Simulation summary

compound & system & method & remark & distance d between the Si at the site of attack and the leaving Si [angstrom] & Si(attacked)–O(molecule) distance [angstrom] & separation between the incoming molecule's O and the transferred H [angstrom] & interatomic distance between the departing Si and the migrating H [angstrom] \\
\hline
hydrogenated amorphous silicon, with 10% H (modelled as H12Si108) & reaction Si-Si + CH3OH → Si-OCH3 + H-Si of one molecule with one Si-Si bond, at one 2.43 Å bond picked for a low product, with the attacked Si bonded to 4 Si, and the leaving Si to 4 Si at angles of 62°, 91° and 119° to the bond, in the product & r2SCAN+rVV10 & a learned potential made the glass & 3.32 & 1.68 & 4.81 & 1.50 \\